## surface reaction cyclo[C(CH)CCCHCH]* → CHC(C)CHCHC* on a NiSi2(111) surface terminated by Si
RPBE//rev-vdW-DF2 results
remark: not checked against measurements; the surface itself rearranges
reaction energy with each species adsorbed separately: 0.73 eV

## bare W(110) surface, reaction Hf(NEtMe)4 → C12H31HfN4* + H* (by C-H scission; Hf(NEtMe)4 = tetrakis(ethylmethylamido)hafnium) at a full inhibitor layer of ethanol (bound by EtOH → C2H5O* + ½ H2; 6.7 per nm²), 1.48 nm² supercell
rev-vdW-DF2//r2SCAN+rVV10 results
remark: not checked against measurements; the inhibitors move aside, over an unknown barrier
reaction energy from the separated reactants to the adsorbed products: 0.97 eV

## H loss from cyclo[CH2CH2CH2CH2CHCH]* to the surface, giving cyclo[CH2CH2CH2CHCHCH]* + H*, on N/Ti-terminated TiN(100)
r2SCAN+rVV10//rev-vdW-DF2 results
remark: not checked against measurements
reaction energy with each species adsorbed separately: 0.35 eV

## surface dissociation step CH3C(CH3)NCCHN* + * → CH3C(CH2)NCCHN* + H* on Al/Co-terminated CoAl(110)
r2SCAN+rVV10//rev-vdW-DF2 results
remark: not checked against measurements; the energy of spin polarization is rev-vdW-DF2's; the slab's lower magnetic state isn't used
reaction energy with each species adsorbed separately: -0.38 eV

## surface reaction AlH(CH3)2F(ads) + TiF3(ads) → Ti(CH3)F3(ads) + AlH(CH3)F(ads) on Al-terminated Al3Ti(110)
rev-vdW-DF2 results
remark: this method puts whole depositions too far uphill
reaction energy with each species adsorbed separately: -0.68 eV

## amorphous Al2O3 with 7.2×10¹⁴ OH/cm², reaction OH* + PhCOOH → C7H5O2* + H2O (PhCOOH = benzoic acid), 1.11 nm² supercell
r2SCAN+rVV10 results
remark: not checked against measurements; one patch of a glass that a learned potential made; the slab has a lower form
reaction energy from the separated reactants to the adsorbed products: -1.27 eV

## CHCH(CH)O* → CHCH(C)O* + H* on Ir(211)
optB88-vdW//rev-vdW-DF2 results
remark: not checked against measurements
reaction energy with each species adsorbed separately: 0.06 eV

## Si(100)-(2×1) with two H per dimer, one on each dimer atom, reaction Si-H* + PH2(tBu) → Si-PH(tBu)* + H2 (PH2(tBu) = (tert-butyl)phosphine), 1.18 nm² supercell
r2SCAN+rVV10 results
remark: not checked against measurements; the gaseous product is hardly bound there
reaction energy from the separated reactants to the adsorbed products: -0.04 eV

## surface dissociation step CNC(CH3)NC* + * → CNC(CH2)NC* + H* on Co/Si-terminated CoSi(100)
optB88-vdW//rev-vdW-DF2 results
remark: not checked against measurements
reaction energy with each species adsorbed separately: 0.21 eV

## elementary step CHC(O)CHC(C)O* + O* → CC(O)CHC(C)O* + OH* on Mo(111)
optB88-vdW//rev-vdW-DF2 results
remark: not checked against measurements
reaction energy with each species adsorbed separately: 0.79 eV

## CCN(ads) → C2(ads) + N(ads) on Al-terminated RuAl(100)
rev-vdW-DF2 results
remark: not checked against measurements
reaction energy with each species adsorbed separately: 0.41 eV

## reaction Rh(EtCp)(cod)* + O* → Rh(cod)* + cyclo[C(CH2CH3)(O)CHCHCHCH]* on Rh(211), cod: 1,5-cyclooctadiene
optB88-vdW//rev-vdW-DF2 results
remark: this method puts whole depositions too far uphill
reaction energy with each species adsorbed separately: -0.76 eV

## Ru(C6H6)(a) → Ru(a) + C6H6(a) on the (10-11) face of ruthenium
r2SCAN+rVV10//rev-vdW-DF2 results
remark: this method puts whole depositions too far uphill
reaction energy with each species adsorbed separately: -0.41 eV

## surface dissociation step NH2* + * → NH* + H* on Al/Sc-terminated Al3Sc(111)
RPBE//rev-vdW-DF2 results
remark: not checked against measurements
reaction energy with each species adsorbed separately: -0.44 eV

## the reaction HCO* → CH* + O* on Al/Rh-terminated RhAl(110)
r2SCAN+rVV10//rev-vdW-DF2 results
remark: not checked against measurements
reaction energy with each species adsorbed separately: -0.28 eV

## reaction (Cp)* → cyclo[CCHCHCHCH]* + H* on Si-terminated C49-TiSi2(021) (axes a < c < b)
RPBE//rev-vdW-DF2 results
remark: not checked against measurements
reaction energy with each species adsorbed separately: 0.19 eV

## bare Cu(111), reaction Ru(EtCp)2 → C14H17Ru* + H* (by C-H scission; Ru(EtCp)2 = bis(ethylcyclopentadienyl)ruthenium) at a full inhibitor layer of hexafluoroacetylacetone (enol) (bound by Hhfac → C5HO2F6* + ½ H2; 2.7 per nm²), less one molecule per cell,, 1.48 nm² cell
optB88-vdW//r2SCAN+rVV10 results
remark: not checked against measurements; the inhibitors move aside, over an unknown barrier
reaction energy from the separated reactants to the adsorbed products: -0.65 eV

## MoO(NH)(OH)Cl* → MoO(NH)Cl* + OH* on the Mo/N-terminated β-Mo2N(001) surface
r2SCAN+rVV10//rev-vdW-DF2 results
remark: this method puts whole depositions too far uphill
reaction energy with each species adsorbed separately: 0.99 eV

## H-covered Si0.5Ge0.5(001)-(2×1) under −2.0% epitaxial strain, commensurate with Si, reaction H* + H* → H2(g) (recombinative desorption) at the two atoms of one dimer (Si-H and Ge-H), 2.36 nm² surface cell
HSE06-D3(BJ)//r2SCAN+rVV10 with a ωB97M-V cluster correction results
remark: not checked against measurements; one random arrangement of the alloy; other bonds change too; the surface rearranged as it relaxed
reaction energy with products at infinite separation: 1.86 eV
reaction energy to the adsorbed products, before desorption: 1.76 eV
energy of desorption of the gaseous product: 0.09 eV

## amorphous Ta2O5 with 4.7×10¹⁴ OH/cm², reaction O-H* + Ru(EtCp)2 → O-Ru(EtCp)* + EtCpH (Ru(EtCp)2 = bis(ethylcyclopentadienyl)ruthenium) at a full inhibitor layer of trimethoxy(propyl)silane (bound by Si(nPr)(OMe)3 + H* → SiC5H13O2* + CH4O; 1.6 per nm²), less one molecule per cell,, 1.27 nm² supercell
optB88-vdW//r2SCAN+rVV10 results
remark: not checked against measurements; one patch of a glass that a learned potential made; the slab has a lower form
reaction energy from the separated reactants to the adsorbed products: -0.78 eV
reaction energy from the separated reactants to the separated products: 1.41 eV

## reaction Co(iPr-amd)* → Co* + iPr-amd* on Si-terminated CoSi2(111), iPr-amd: N,N'-diisopropylacetamidinate
rev-vdW-DF2 results
remark: this method puts whole depositions too far uphill
reaction energy with each species adsorbed separately: 0.33 eV

## CH2NH* → CH2* + NH* on Si-terminated IrSi(011) (b < a < c)
RPBE//rev-vdW-DF2 results
remark: not checked against measurements
reaction energy with each species adsorbed separately: 0.59 eV

## SiCl3I(ads) → SiCl2I(ads) + Cl(ads) on Si-terminated Mo3Si(110)
r2SCAN+rVV10//rev-vdW-DF2 results
remark: not checked against measurements; an adsorbed state has a lower form, perhaps behind a barrier
reaction energy with each species adsorbed separately: -1.20 eV

## reaction HCl* + O* → OH* + Cl* on Ni/Si-terminated NiSi(111) precovered with 10.4 O per nm², surface cell area 1.16 nm²
RPBE//rev-vdW-DF2 results
remark: not checked against measurements; the surface itself rearranges; the layer rearranges into a lower form than its reference; an adsorbed state may be short-lived; the layer has a lower arrangement that the search missed; the search may have missed a lower arrangement of the layer; may include a further rebuilding of the surface
reaction energy with each species adsorbed separately: -1.07 eV